r2SCAN+rVV10 gives amorphous Sb48Ge12Te40 (remark: a learned potential made the glass; this method failed its lab check; its conductivities tend to be low) an Allen-Feldman thermal conductivity at 600 K of 0.152 W/m-K.
r2SCAN+rVV10 gives amorphous Ge23As20In6S51 (remark: a learned potential made the glass; this method failed its lab check; its conductivities tend to be low) an Allen-Feldman thermal conductivity at 100 K of 0.167 W/m-K, an Allen-Feldman thermal conductivity at 150 K of 0.184 W/m-K, an Allen-Feldman thermal conductivity at 200 K of 0.193 W/m-K, an Allen-Feldman thermal conductivity at 250 K of 0.199 W/m-K, an Allen-Feldman thermal conductivity at 400 K of 0.205 W/m-K and an Allen-Feldman thermal conductivity at 500 K of 0.207 W/m-K.